First-principles data

DFT (r2SCAN) run on Y₂Au₅Al₈Si₂ in Cmmm finished: absorption cross section per particle volume (C_abs/V) for a small sphere immersed in water, 400 to 700 nm = 20 μm²/μm³, absorption cross section per particle volume (C_abs/V) for a small sphere immersed in water, 700 to 1350 nm = 5.2 μm²/μm³
DFT (r2SCAN) run on Zn₁₇Al₂ in R3̄m finished: ħω_p = 6.37 eV, root-mean-square Fermi velocity = 8.70 ×10⁵ m/s, product of electrical resistivity ρ and carrier mean free path λ = 11.5 ×10⁻¹⁶ Ω m², lowest plasma frequency ω_p = 5.46 eV, plasma frequency along the direction where it is highest = 6.77 eV, figure of merit ρλ along the optimal transport axis = 10.3 ×10⁻¹⁶ Ω m²
HSE06 with spin–orbit coupling run on AgCuGeSe₃ in Cc finished: maximum hole effective mass over all directions = 2.5 m_e, density-of-states mass m_d* for holes = 0.80 m_e, valence-band effective DOS at 300 K = 1.8e+19 cm^-3
DFT (r2SCAN) run on La₂CoAg in Amm2 finished: Co-site V_zz = 3.92 ×10²¹ V/m², (V_xx − V_yy)/V_zz at the Co site = 0.02, abs(C_Q) for Co = 39.8 MHz, highest Co NQR frequency = 8.53 MHz, Ag-site V_zz = -11.6 ×10²¹ V/m², (V_xx − V_yy)/V_zz at the Ag site = 0.37